Calculated properties

The reaction Ru(acac)2(CO)2 → Ru(acac)2(CO)* + CO (Ru(acac)2(CO)2 = bis(acetylacetonato)dicarbonylruthenium) at a full inhibitor layer of (dimethylamino)trimethylsilane (bound by SiMe3(NMe2) + H* → SiC3H9* + C2H7N; 0.7 per nm²) on methylated amorphous SiO$_{2}$ with 2.8 Si-CH$_{3}$/nm² and 1.4 OH/nm² (model of SiOCH) (in-plane cell area 1.45 nm²) was studied in r2SCAN+rVV10 (remark: one patch of a glass that a learned potential made; the slab may have a lower form), where its length of the reacting Ru–O bond in the transition-state structure equals 3.74 Å and its length of the reacting Ru–C bond in the transition-state structure equals 3.39 Å.